C29H29NO8S2 in P1 by r2SCAN+rVV10 shifted to the HSE06 gap -> direct absorption onset at α = 1 μm⁻¹ 4.90 eV, computed absorption threshold measured from the band-gap energy 0.01 eV, direct absorption onset at α = 10 μm⁻¹ 4.96 eV, α_dir(589 nm) 0.00 per μm, ideal solar cell efficiency η (thickness L = 0.5 μm, direct absorption) 0.0 %
CsBa2LaBr8 in Pmmm by r2SCAN+rVV10 shifted to the HSE06 gap -> direct absorption onset at α = 1 μm⁻¹ 5.00 eV, computed absorption threshold measured from the band-gap energy 0.55 eV, direct absorption onset at α = 10 μm⁻¹ 5.89 eV, α_dir(589 nm) 0.00 per μm, ideal solar cell efficiency η (thickness L = 0.5 μm, direct absorption) 0.0 %
La3CoO6 (lanthanum cobalt oxide) in Cmc21 by r2SCAN+U shifted to the HSE06 gap -> direct absorption onset at α = 1 μm⁻¹ 3.43 eV, computed absorption threshold measured from the band-gap energy 0.12 eV, direct absorption onset at α = 10 μm⁻¹ 4.04 eV, α_dir(589 nm) 0.00 per μm, ideal solar cell efficiency η (thickness L = 0.5 μm, direct absorption) 1.3 %
RbAlThS4 (rubidium aluminum thorium sulfide) in P21/m by r2SCAN+rVV10 shifted to the HSE06 gap -> direct absorption onset at α = 1 μm⁻¹ 3.57 eV, computed absorption threshold measured from the band-gap energy 0.46 eV, direct absorption onset at α = 10 μm⁻¹ 4.00 eV, α_dir(589 nm) 0.00 per μm, ideal solar cell efficiency η (thickness L = 0.5 μm, direct absorption) 0.9 %
AcF2I in P-3m1 by r2SCAN+rVV10 shifted to the HSE06 gap -> direct absorption onset at α = 1 μm⁻¹ 5.52 eV, computed absorption threshold measured from the band-gap energy 0.13 eV, direct absorption onset at α = 10 μm⁻¹ 5.88 eV, α_dir(589 nm) 0.00 per μm, ideal solar cell efficiency η (thickness L = 0.5 μm, direct absorption) 0.0 %
RbLaZnS3 (rubidium lanthanum zinc sulfide) in Cmcm by r2SCAN+rVV10 shifted to the HSE06 gap -> direct absorption onset at α = 1 μm⁻¹ 3.81 eV, computed absorption threshold measured from the band-gap energy 0.15 eV, direct absorption onset at α = 10 μm⁻¹ 4.38 eV, α_dir(589 nm) 0.00 per μm, ideal solar cell efficiency η (thickness L = 0.5 μm, direct absorption) 0.3 %
CsCePdCl6 (cesium cerium palladium chloride) in C2 by r2SCAN+U shifted to the HSE06 gap -> direct absorption onset at α = 1 μm⁻¹ 2.81 eV, computed absorption threshold measured from the band-gap energy 0.03 eV, direct absorption onset at α = 10 μm⁻¹ 4.81 eV, α_dir(589 nm) 0.00 per μm, ideal solar cell efficiency η (thickness L = 0.5 μm, direct absorption) 1.3 %
LiAg2BrCl2 in Cmc21 by r2SCAN+rVV10 shifted to the HSE06 gap -> direct absorption onset at α = 1 μm⁻¹ 3.65 eV, computed absorption threshold measured from the band-gap energy 0.37 eV, direct absorption onset at α = 10 μm⁻¹ 4.72 eV, α_dir(589 nm) 0.00 per μm, ideal solar cell efficiency η (thickness L = 0.5 μm, direct absorption) 1.0 %
BiMgInBr6 in P-31c by r2SCAN+rVV10 shifted to the HSE06 gap -> direct absorption onset at α = 1 μm⁻¹ 3.14 eV, computed absorption threshold measured from the band-gap energy 0.10 eV, direct absorption onset at α = 10 μm⁻¹ 3.35 eV, α_dir(589 nm) 0.00 per μm, ideal solar cell efficiency η (thickness L = 0.5 μm, direct absorption) 3.1 %
calcium hydroxide bromide in C2/m by r2SCAN+rVV10 shifted to the HSE06 gap -> direct absorption onset at α = 1 μm⁻¹ 6.02 eV, computed absorption threshold measured from the band-gap energy 0.06 eV, direct absorption onset at α = 10 μm⁻¹ 6.80 eV, α_dir(589 nm) 0.00 per μm, ideal solar cell efficiency η (thickness L = 0.5 μm, direct absorption) 0.0 %
M-gadolinium niobate by r2SCAN shifted to the HSE06 gap -> direct absorption onset at α = 1 μm⁻¹ 5.38 eV, computed absorption threshold measured from the band-gap energy 0.13 eV, direct absorption onset at α = 10 μm⁻¹ 5.66 eV, α_dir(589 nm) 0.00 per μm, ideal solar cell efficiency η (thickness L = 0.5 μm, direct absorption) 0.0 %
magnesium acetylide in P42/mnm by r2SCAN shifted to the HSE06 gap -> direct absorption onset at α = 1 μm⁻¹ 4.02 eV, computed absorption threshold measured from the band-gap energy 0.25 eV, direct absorption onset at α = 10 μm⁻¹ 5.73 eV, α_dir(589 nm) 0.00 per μm, ideal solar cell efficiency η (thickness L = 0.5 μm, direct absorption) 0.0 %